Computed values

## wurtzite-type AlN with zinc substituted on 12.5% and molybdenum on 4.17% of the cation sites, zero pressure, single Al40Zn6Mo2N48 SQS realization, uniform (no nucleation or domain walls) switching through the layered hexagonal structure
DFT (r2SCAN) results
remark: not checked against measurements; a structure has almost no gap, so the k-mesh may be too coarse
activation barrier for ferroelectric switching: 198.8 meV per formula unit
E_reversed − E_initial (dopants fixed in place): 4.8 meV per formula unit

## Zr-doped polar orthorhombic (Pca2_1) HfO2 with Zr on 75% of cation sites, the dopants filling adjacent cation planes normal to the polar phase's c axis in turn, free of stress, Zr24Hf8O64 per cell, easiest unconstrained route found for 180° polarization switching in 32 formula units
HSE06 on r2SCAN+rVV10 geometries results
remark: not checked against measurements; its saddle is one of uniform reversal
activation barrier for ferroelectric switching: 50.0 meV per formula unit

## polar orthorhombic (Pca21) HfO2 with Mn on 3.12% of the cation sites and compensating vacancies on 1.56% of the O sites, stress-free, one quasi-random Hf31MnO63 cell, uniform polarization reversal with the polar and spacer layers swapping roles
DFT-PBEsol results
remark: not checked against measurements; another path to the same state is lower
activation barrier for ferroelectric switching: 97.6 meV per formula unit

## wurtzite Al0.83Sc0.17N with Gd on 2.08% of the cation sites, stress-free, one quasi-random Al39Sc8GdN48 cell, uniform polarization reversal through the layered hexagonal structure
DFT-PBEsol results
remark: not checked against measurements
activation barrier for ferroelectric switching: 121.2 meV per formula unit
E_reversed − E_initial (dopants fixed in place): 1.3 meV per formula unit

## wurtzite-type AlN with boron substituted on 8.33% of the cation sites, (0001) film, εxx = εyy = +1%, single SQS cell (Al44B4N48), lowest unconstrained switching pathway found, 48 f.u. switched
r2SCAN+rVV10 results
remark: not checked against measurements
activation barrier for ferroelectric switching: 81.9 meV per formula unit

## Ce-alloyed polar Pca2₁ Hf0.5Zr0.5O2 with Ce on 6.25% of cation sites, (111) film, εxx = εyy = -3%, single SQS cell (Hf15Zr15Ce2O64), lowest unconstrained switching pathway found, 32 f.u. switched
HSE06 on r2SCAN+rVV10 geometries results
remark: not checked against measurements; the path passes a structure below both polar states
activation barrier for ferroelectric switching: 4.6 meV per formula unit

## ZrO2 in the polar orthorhombic Pca2_1 structure with Gd replacing 3.12% and Ga replacing 3.12% of the cations, charge-balanced by vacancies on 1.56% of the O sites, fully relaxed, one Zr30GdGaO63 SQS, uniform switching through the tetragonal P4_2/nmc structure
DFT (r2SCAN) results
remark: not checked against measurements
activation barrier for ferroelectric switching: 21.5 meV per formula unit
E_reversed − E_initial (dopants fixed in place): 17.7 meV per formula unit
half the switched polarization along c: 40.4 μC cm⁻²

## polar orthorhombic Hf0.5Zr0.5O2 (space group 29) with cation-site Sb at 12.5% and compensating O vacancies on 3.12% of the O sublattice, zero external stress, single Hf14Zr14Sb4O62 SQS cell, concerted ferroelectric switching by O migration across the cation layers via Pbcm
DFT (r2SCAN) results
remark: not checked against measurements
activation barrier for ferroelectric switching: 182.1 meV per formula unit
E_reversed − E_initial (dopants fixed in place): 38.7 meV per formula unit
half the switched polarization along c: 77.1 μC cm⁻²

## polar orthorhombic ZrO2 (space group 29) with cation-site Sc at 6.25% and compensating O vacancies on 1.56% of the O sublattice, uniform switching through the tetragonal structure, (001) film, ε_biax = -2%, one quasirandom Zr30Sc2O63 cell
HSE06 on r2SCAN+rVV10 geometries results
remark: not checked against measurements
activation barrier for ferroelectric switching: 29.5 meV per formula unit

## wurtzite-type AlN with calcium substituted on 12.5% and silicon on 12.5% of the cation sites, σ = 0, Al36Ca6Si6N48 SQS (one configuration), lowest path found for P reversal of 48 f.u., no constraint on the path
DFT (LDA) results
remark: not checked against measurements
activation barrier for ferroelectric switching: 70.9 meV per formula unit

## wurtzite-type AlN with lanthanum substituted on 8.33% of the cation sites, uniform switching path through layered-hexagonal, (0001) film, ε_biax = +3%, one quasirandom Al44La4N48 cell
DFT-PBEsol results
remark: not checked against measurements
activation barrier for ferroelectric switching: 225.9 meV per formula unit
E_reversed − E_initial (dopants fixed in place): 0.8 meV per formula unit
half the switched polarization along c: 111.2 μC cm⁻²

## wurtzite-type GaN with indium substituted on 33.3% of the cation sites, (0001) film, εxx = εyy = +2%, single SQS cell (Ga32In16N48), lowest unconstrained switching pathway found, 48 f.u. switched
DFT-PBEsol results
remark: not checked against measurements
activation barrier for ferroelectric switching: 93.7 meV per formula unit